Computed values

## orthorhombic Ca3PBi (space group #25)
DFT-PBEsol results
unit-cell edge length a: 4.355 Å
cell parameter along the b axis: 5.410 Å
cell length c: 7.107 Å
density ρ: 3.572 g/cm^3
mean nearest-neighbour (NN) spacing: 2.882 Å

## rhombohedral SnSiO4 (space group #166)
DFT (r2SCAN) results
unit-cell edge length a: 5.741 Å
cell length c: 28.09 Å
density ρ: 2.619 g/cm^3
mean nearest-neighbour (NN) spacing: 1.682 Å
distance from oxygen to the closest atom in its first coordination shell: 1.606 Å
maximum distance from O to its first-shell neighbors: 1.909 Å

## tetragonal HfNbO4 (space group #115)
DFT-PBEsol results
unit-cell edge length a: 3.542 Å
cell length c: 5.038 Å
density ρ: 8.809 g/cm^3
mean nearest-neighbour (NN) spacing: 2.048 Å
distance from oxygen to the closest atom in its first coordination shell: 2.038 Å
maximum distance from O to its first-shell neighbors: 2.559 Å

## NbP (space group I41md), +2.25% biaxial strain in the (001) plane
DFT-PBEsol results
unit-cell edge length a: 3.394 Å
cell length c: 11.07 Å
density ρ: 6.455 g/cm^3
mean nearest-neighbour (NN) spacing: 2.531 Å
distance from phosphorus to the closest atom in its first coordination shell: 2.531 Å
maximum distance from P to its first-shell neighbors: 2.559 Å
measured: unstrained NbP (β, I41md): a = 3.34, c = 11.408 Å, density 6.48 g/cm³